Simulation summary

Within r2SCAN+rVV10 with HSE06 band edges, a cubic PtP2 (110)/cubic BP (110) junction is found to have a valence offset (film less substrate) of -0.15 eV and a conduction offset (film less substrate) of -0.35 eV.
Within r2SCAN+rVV10 with HSE06 band edges, an orthorhombic Ag2BaSnSe4 (001)/cubic NaF (100) junction is found to have a valence offset (film less substrate) of 3.85 eV and a conduction offset (film less substrate) of -4.11 eV.
a tetragonal HgCdTe2 (100) [zincblende (110)]/tetragonal InGaSb2 (100) [zincblende (110)] junction, fit 3 was studied in r2SCAN+rVV10 with dielectric-dependent hybrid r2SCAN band edges (remark: not checked against measurements), where its valence offset (film less substrate) equals -0.63 eV and its conduction offset (film less substrate) equals -0.19 eV.
P-4m2 AlGaAs2(112) [zincblende (110)] on Fm-3m SrTe(100) was studied in r2SCAN+rVV10 with HSE06 band edges, where its valence offset (film less substrate) equals 0.24 eV and its conduction offset (film less substrate) equals -0.21 eV.
Fmmm Cs2P3(111) on F-43m GaSb(100) was studied in r2SCAN+rVV10 with HSE06 band edges, where its valence offset (film less substrate) equals 0.09 eV and its conduction offset (film less substrate) equals 0.86 eV.
Within r2SCAN+rVV10 with HSE06 band edges, a rhombohedral RbTbSe2 (10-14)/β-BeO2H2 (101) junction (remark: 4f levels left out) is found to have a valence offset (film less substrate) of 4.06 eV and a conduction offset (film less substrate) of -1.01 eV.
a trigonal TiS2 (0001)/rhombohedral NaYS2 (0001) junction was studied in r2SCAN+rVV10 with HSE06 band edges, where its valence offset (film less substrate) equals -0.05 eV and its conduction offset (film less substrate) equals -2.62 eV.
a pyrochlore-type La2Zr2O7 (110)/hexagonal MgTe (11-20) junction was studied in r2SCAN+rVV10 with HSE06 band edges, where its valence offset (film less substrate) equals -1.86 eV and its conduction offset (film less substrate) equals 0.58 eV.
Within r2SCAN+rVV10 with HSE06 band edges, a cubic LaN (100)/cubic SiGe (110) junction is found to have a valence offset (film less substrate) of -0.85 eV and a conduction offset (film less substrate) of -1.22 eV.
a cubic Si (111)/trigonal CaI2 (0001) junction was studied in r2SCAN+rVV10 with HSE06 band edges, where its valence offset (film less substrate) equals 1.78 eV and its conduction offset (film less substrate) equals -1.38 eV.
a cubic CdSe (110)/tetragonal CdZnTe2 (100) [zincblende (110)] junction, fit 3 was studied in DFT-HSE06 (remark: this method missed its lab check), where its valence offset (film less substrate) equals -0.79 eV and its conduction offset (film less substrate) equals -0.93 eV.
an orthorhombic Sr2PdO3 (001)/α-SeO2 (100) junction was studied in r2SCAN+rVV10 with HSE06 band edges, where its valence offset (film less substrate) equals 1.74 eV and its conduction offset (film less substrate) equals -1.25 eV.
a trigonal SrMg2Sb2 (0001)/rhombohedral RbTmS2 (0001) junction was studied in r2SCAN+rVV10 with HSE06 band edges (remark: 4f levels left out), where its valence offset (film less substrate) equals -0.93 eV and its conduction offset (film less substrate) equals -2.82 eV.
Within r2SCAN+rVV10 with HSE06 band edges, a trigonal La2O3 (0001)/monoclinic In2Ge2O7 (110) junction is found to have a valence offset (film less substrate) of 1.71 eV and a conduction offset (film less substrate) of 3.11 eV.
Within r2SCAN+rVV10 with HSE06 band edges, Imma Zn2SnO4(010) [spinel (110)] on F-43m InAs(110) is found to have a valence offset (film less substrate) of -2.00 eV and a conduction offset (film less substrate) of 0.52 eV.
Within r2SCAN+rVV10 with HSE06 band edges, a cubic C (111)/cubic BAs (111)B junction is found to have a valence offset (film less substrate) of -1.22 eV and a conduction offset (film less substrate) of 2.33 eV.